Task: estimate the HISS result for a (100)-oriented SrAgTeF surface in #129 (6.4 Å thick).
Answer: computed E_gap 1.37 eV

Q: What does AM05 give for TiTaSi in #139?
A: The D(E) averaged from about 0.4 eV below to about 0.4 eV above E_F is 0.604 states/eV per atom.

Task: estimate the HSE06 result for a (10-10)-oriented Y3PtIn3Sn2 surface in #189 (6.5 Å thick).
Answer: D(E) averaged from about 0.2 eV below to about 0.2 eV above E_F 0.335 states/eV per atom

Task: estimate the PET-OMat-S (machine-learned potential) result for a neutral vacant Mn site (Va_Mn) (11-fold site) in Mn7P4 in #187 (P-rich environment, 33 atoms per supercell).
Answer: formation energy E_f 0.75 eV

Q: What does GAM give for the (110) surface of Rb2CdZn2O4 in C2/m (9.8 Å film)?
A: The conduction band minimum below the vacuum level is 2.26 eV.

Q: What does r²SCAN give for AlIn2N2Sb in #8?
A: The elastic-constant Debye temperature T_D is 321.3 K.

Q: What does LDA give for In substituting for Ga (In_Ga) in RuGa in #123 (biaxial ε_∥ = -1.5% on (001), 6.25% In)?
A: The D(E) averaged from about 0.4 eV below to about 0.4 eV above E_F is 0.818 states/eV per atom.

Q: What does HSE06 give for a (110)-oriented ScZr5Ru4 surface in #123 (9.2 Å thick)?
A: The D(E) averaged from about 0.2 eV below to about 0.2 eV above E_F is 0.615 states/eV per atom.

Task: estimate the r²SCAN+D3(BJ)-ATM result for Zr4GaPN2 in #187.
Answer: D(E) averaged from about 0.4 eV below to about 0.4 eV above E_F 0.288 states/eV per atom

Q: What does PBEsol give for a neutral Fe-on-Ga antisite (Fe_Ga) in Fe3Ga in #223 (supercell of 32 atoms)?
A: The D(E) averaged from about 0.4 eV below to about 0.4 eV above E_F is 0.755 states/eV per atom, the spin polarisation of the electronic states near the Fermi level is -5.42 %, the total spin moment per cell is 54.46 μ_B and the maximum local spin moment is 2.266 μ_B.

Q: What does PBEsol give for LaCuIn in #189?
A: The enthalpy of formation is -0.40 eV per atom.

Q: What does optB88-vdW give for a neutral Al-on-Ge antisite in LaAlGe in P63/mmc (48-atom cell, from the pure elements) (remark: doubtful: it includes the strain energy of another functional's geometry)?
A: The formation energy E_f is 0.20 eV.

Q: What does DD-PBE0 give for Cl substituting for Se (Cl_Se) (site 3 of 7) in In2Ga6Se7S in #156 (substitution level 1/21)?
A: The computed energy gap between occupied and unoccupied states is 0.000 eV and the maximum local spin moment is 0.071 μ_B.

Task: estimate the HSE06 result for Ir substituting for Pt (Ir_Pt) in NiAs-type PtSn in #194 (substitution level 1/16).
Answer: substitution energy 0.61 eV

Task: estimate the PET-MAD-S 1.6+D3(BJ) (machine-learned potential) result for ordered ReS0.5Se1.5 in #2.
Answer: lowest zone-center optical phonon frequency (negative if imaginary) 109.3 cm^-1

Q: What does r²SCAN give for a neutral vacant In site (Va_In) (site 5 of 5) in ScIn5N6 in #156 (supercell of 36 atoms)?
A: The total spin moment per cell is 3 μ_B.

Q: What does PBEsol give for a neutral Si-on-Ru antisite (Si_Ru) in SrRuSi3 in #107 (supercell of 25 atoms)?
A: The D(E) averaged from about 0.4 eV below to about 0.4 eV above E_F is 0.388 states/eV per atom.

Task: estimate the r²SCAN result for Ba substituting for Rb (Ba_Rb) in RbCuO2 in #15 (substitution level 1/8).
Answer: lattice parameter a 4.811 Å, cell parameter along the b axis 11.74 Å, unit-cell edge length c 5.437 Å, ⟨d_NN⟩ (dopant site, 6-fold coordination) 2.712 Å and change in average atomic volume -1.161 %

Q: What does EAM (force field) give for Pd2AuCu4 in #63 (remark: doubtful: it relaxed to a cell whose proportions differ from the given one's by over 8%)?
A: The speed of sound (shear waves, polycrystal) is 1.750 km/s and the elastic-constant Debye temperature T_D is 246.6 K.

Task: estimate the r²SCAN+D3(BJ) result for a 2D slab of MnV2S6 in #12 (1 layer thick).
Answer: D(E) averaged from about 0.2 eV below to about 0.2 eV above E_F 0.418 states/eV per atom, spin polarisation of the electronic states near the Fermi level 42.44 % and maximum local spin moment 3.147 μ_B

Q: What does r²SCAN+rVV10 give for a neutral Sc vacancy in Sc2IrInO8 in Cmmm (24-atom cell) (remark: doubtful: the average over energy may be far from the value at the Fermi level itself, and can even change the other way)?
A: The D(E) averaged from about 0.4 eV below to about 0.4 eV above E_F is 0.433 states/eV per atom.

Q: What does MACE-MPA-0+D3(BJ) (machine-learned potential) give for Nb2Sn3S6Se4 in #8?
A: The lowest zone-center optical phonon frequency (negative if imaginary) is -63.06 cm^-1.

Q: What does optB88-vdW give for LaPtGa2 in #63 (remark: doubtful: it includes the strain energy of another functional's geometry)?
A: The enthalpy of formation is -0.90 eV per atom.

Task: estimate the PBEsol result for a (110)-oriented LaTl5S4 surface in #12 (8.1 Å thick).
Answer: ionization potential 5.04 eV